Computed values

With rev-vdW-DF2, we obtain for the reaction CH2CC* → CHCC* + H* on Co/Si-terminated CoSi2(110) (remark: not checked against measurements) a reaction energy at infinite separation of the adsorbed species of 0.01 eV.
Calculations on the band of the C-C stretch of CH bonded to two C and Ru (the lower in wavenumber of 2 such; one mode per cell) at the reacting site after the step RuCp2 → Ru(C5H5)* + C5H5* on pristine Al(111) (1.1 nm² cell) with rev-vdW-DF2 (remark: the product may have lower forms) yield a mean bond length ⟨r⟩ of the stretching bonds of 1.433 angstrom.
Calculations on a Co atom occupying an Al lattice site (CoAl) in InAl3P4 (P-43m) (an ordered alloy) with DD-RSH-CAM (remark: this method missed its lab check) yield a lowest stable charge state q of -1 e.
With r2SCAN, we obtain for Rh (elemental rhodium) (Fm-3m) (in tension along [221], other stresses relaxed) a spacing of the Rh-Rh neighbours stretched most by the load at 0% strain in tension of 2.687 angstrom, a spacing of the Rh-Rh neighbours stretched most by the load at 1% strain in tension of 2.711 angstrom, a spacing of the Rh-Rh neighbours stretched most by the load at 2.5% strain in tension of 2.749 angstrom, a spacing of the Rh-Rh neighbours stretched most by the load at 5% strain in tension of 2.814 angstrom and a spacing of the Rh-Rh neighbours stretched most by the load at 7.5% strain in tension of 2.884 angstrom.
Calculations on an interstitial Li atom (Li_i) in GaP (gallium monophosphide) with HSE06 (remark: a lower state may be missing; this method missed its lab check) yield a highest stable defect charge state of 1 e and a lowest stable charge state q of 0.00 e.
With r2SCAN, we obtain for near-interface N_O in an a-HfO2/a-InGa3Zn2O8 stack (2.3 Å into the amorphous InGa3Zn2O8 from interface 1, at a site bonded to 2 Ga + 1 In) (remark: one site in one model; a metastable level in HSE06; the glass itself may hold the carrier; includes a wider rearrangement of the stack; not converged with the cell's size; the same calculation in HSE06 missed its lab check) a (+3/+2) charge transition level above the a-InGa3Zn2O8 VBM of 1.41 eV and a (+2/+1) charge transition level above the a-InGa3Zn2O8 VBM of 1.15 eV.
With PBEsol ΔSCF on HSE06 geometries, we obtain for a Ge atom (bonded to 1 O at 1.84 Å and 3 Ge at 2.49 to 2.55 Å; 0.0 Å from the defect's centre; 0.3 Å into the Ge from the interface) at a Ge dangling bond (backed by three Ge) (charge +1; 0.3 Å into the Ge from the interface) in a stack of Al2O3 on (001) germanium (remark: atoms' shifts narrowly missed their lab check; one small model of the interface; includes a wider rearrangement of the stack; a final state kept from drawing electrons into an empty level) a Ge 2p binding energy shift with respect to the same atom without the defect of 1.01 eV, a Ge 2p core-level shift in the initial-state approximation, with respect to the same atom in the absence of the defect of 0.92 eV and a core-hole screening contribution to the Ge 2p shift with respect to the same atom in the absence of the defect of 0.09 eV.
Calculations on a pair made of a Sn atom occupying a Ga lattice site and a Si atom occupying an As lattice site (SnGa–SiAs) in GaAs (gallium monoarsenide) (charge 0, C3v symmetry, local vibrational mode: the highest of 2, 2-fold degenerate) with HSE06 at r²SCAN's lattice yield a harmonic mode frequency ω (64-site supercell, Brillouin zone sampled at one point) of 403 cm⁻¹.
Calculations on the etch step (*N)SiF3 + HCl(g) + H2O(g) → *NH + H2O(g) + SiClF3(g) (HCl breaking the last Si-N back bond, with H2O as the proton's relay; once the site has reacted with 2 HF; the site also has a dative bond) on β-phase Si3N4(0001) with mixed surface termination, 6.0 NH2 plus 6.0 NH per nm² (1.50 nm² cell) with HSE06-D3(BJ)//r²SCAN+rVV10 (remark: not checked against measurements; other bonds change too; the reference surface relaxed to a lower form) yield a reaction energy at infinite separation of both reactants and products of 0.03 eV.
With transition-state theory on HSE06-D3(BJ)//r²SCAN+rVV10 with a ωB97M-V cluster correction, we obtain for the reaction O-Sn(NMe2)2(OH)* + H2O → O-Sn(NMe2)(OH)2* + HNMe2 (co-reactant's ligand exchange; following O-H* + Sn(NMe2)4 → O-Sn(NMe2)3* + HNMe2 and then O-Sn(NMe2)3* + H2O → O-Sn(NMe2)2(OH)* + HNMe2; the grafted Sn is bonded to one O of the surface) on hydroxylated α-cristobalite SiO2(101) (single silanols, 4.9 OH/nm²) (1.63 nm² cell) (remark: r2SCAN+rVV10 missed its lab check on barriers; the products lie above the transition state) a common logarithm of the reaction rate in s⁻¹ per open site under 1 Torr of reactant gas at 100 °C of 4.7, a common logarithm of the reaction rate in s⁻¹ per open site under 1 Torr of reactant gas at 200 °C of 3.7, a common logarithm of the reaction rate in s⁻¹ per open site under 1 Torr of reactant gas at 300 °C of 3.1, a common logarithm of the reaction rate in s⁻¹ per open site under 1 Torr of reactant gas at 400 °C of 2.7, a log10 k for the surface reaction of the adsorbed reactant (k in s⁻¹, 100 °C) of 7.0 and a log10 k for the surface reaction of the adsorbed reactant (k in s⁻¹, 200 °C) of 8.0.
Calculations on Sb on Si's site with added H near the interface of nitrided SiO2 on the polar faces of 4H-SiC (3.1 Å into the 4H-SiC from interface 1, the Si face, (0001), of 4H-SiC against nitrided SiO2) with r2SCAN (remark: one site in one model; its depth differs with its charge; not checked against measurements) yield a binding energy of H (positive for bound) referenced to the H interstitial 4.9 Å deep in 4H-SiC, EF at the valence-band maximum of 4H-SiC of 1.24 eV, a binding energy (bound if positive) versus interstitial H at a depth of 4.9 Å in 4H-SiC, Fermi energy at mid-gap of 4H-SiC of 2.55 eV and an energy to release H into an interstitial site 4.9 Å into 4H-SiC, Fermi level at the 4H-SiC conduction-band minimum of 2.55 eV.
Calculations on an O atom (bonded to 1 In and 3 Zn; 3.73 Å from the defect) at interstitial H (charge +1; as a hydroxyl; nearest metals Zn at 2.3 Å, Zn at 2.3 Å, Zn at 2.6 Å, Zn at 2.9 Å and In at 3.0 Å) in non-crystalline In-Zn oxide of metal composition In:Zn = 1:1 with LAK on r²SCAN geometries (remark: such values missed their lab check; a learned potential made the glass) yield a ¹⁷O QCC (C_Q) of 2.30 MHz.